Computed values

With hybrid DFT (HSE06), we obtain for Ge1 Sb1 Sc1 Te4 in R3m, No. 160 (remark: doubtful: it includes the strain energy of another functional's geometry) a heat of formation of -0.56 eV per atom.
Calculations on Mg3 Nb1 Pt6 Ta2 in Cmmm, No. 65 with hybrid DFT (HSE06) yield a heat of formation of -0.88 eV per atom.
With AM05, we obtain for Si1 Sn5 in P-62m, No. 189 a heat of formation of 0.15 eV per atom.
With DFT-LDA, we obtain for Ir1 Mo2 Ni1 in P4/mmm, No. 123 a heat of formation of -0.17 eV per atom.
Calculations on Cd1 Ga3 Rh2 in Fmmm, No. 69 with DFT (r2SCAN) yield a heat of formation of -0.45 eV per atom.
With DFT (PBEsol), we obtain for Ba1 Fe2 O6 Sr1 in Fm-3m, No. 225 a heat of formation of -2.06 eV per atom.
With DFT-LDA, we obtain for Ga5 In1 N5 Sb1 in P3m1, No. 156 a heat of formation of -0.43 eV per atom.
Calculations on La1 P2 Pt2 Sr1 in P-3m1, No. 164 with DFT (PBEsol) yield a heat of formation of -1.28 eV per atom.
With DFT-LDA, we obtain for La1 Ru1 Zn1 in P-6m2, No. 187 a heat of formation of -0.10 eV per atom.
Calculations on Ag2 S4 W1 in I-42m, No. 121 with DFT (r2SCAN) (remark: doubtful: it includes the strain energy of another functional's geometry) yield a heat of formation of -0.38 eV per atom.
With WC, we obtain for Hf2Ti2P in P-3m1 (remark: doubtful: it includes the strain energy of another functional's geometry) a heat of formation of -0.34 eV per atom.
With TM, we obtain for In1 N2 Ti3 in P63/mmc, No. 194 (remark: doubtful: it includes the strain energy of another functional's geometry) a heat of formation of -1.39 eV per atom.
With DFT (PBEsol), we obtain for In1 N1 O2 Zn2 in Cmc21, No. 36 a heat of formation of -0.95 eV per atom.
With rev-vdW-DF2, we obtain for Nb4MoAl in P4/mmm (remark: doubtful: it includes the strain energy of another functional's geometry) a heat of formation of -0.11 eV per atom.
Calculations on Al1 O3 Sc1 in R3c, No. 161 with DFT (r2SCAN) yield a heat of formation of -3.58 eV per atom.
Calculations on Bi4 O4 Se3 in Amm2, No. 38 with LAK (remark: doubtful: it includes the strain energy of another functional's geometry) yield a heat of formation of -0.91 eV per atom.